{"compound": "ordered Sn0.5Si0.5O2", "space_group": "F-43m, No. 216", "method": "r2SCAN+D3(BJ)-ATM", "volume [Å³ per atom]": 22.1}
{"compound": "2H-tungsten(IV) selenide", "space_group": "P6_3/mmc, No. 194", "method": "r2SCAN+rVV10", "computed band gap [eV]": 1.12, "observed": "band gap 1.2 eV (n-type)"}
{"compound": "SnSiGeO6", "space_group": "P1", "system": "-3% biaxial strain in the (001) plane", "method": "rigid-ion Morse (force field)", "energy relative to the unstrained cell [meV/atom]": 4.705, "mean in-plane stress, positive in tension [GPa]": -1.587}
{"compound": "L12 PdAu3", "method": "EAM (force field)", "shear modulus (Hill average) [GPa]": 33.57, "Young's modulus (Hill average) [GPa]": 94.60, "elastic constant C11 [GPa]": 198.1, "elastic constant C12 [GPa]": 161.5, "elastic constant C44 [GPa]": 50.34, "Poisson's ratio (Hill average)": 0.409}
{"compound": "Sr3Ti2SnO9", "space_group": "P4/mmm, No. 123", "method": "GGA-PBE", "electron effective mass [electron masses]": 0.65}
{"compound": "In2GaAlP4", "space_group": "R3m, No. 160", "method": "GGA-PBEsol", "electron effective mass [electron masses]": 0.10}
{"compound": "HfZrWC", "space_group": "P-6m2", "method": "GGA-PBE", "density of states within about 0.2 eV of the Fermi level [states/eV per atom]": 0.897}
{"compound": "SnSiGe2O8", "space_group": "P-1", "system": "+1% biaxial strain in the (001) plane", "method": "WC", "computed smallest direct gap [eV]": 1.732}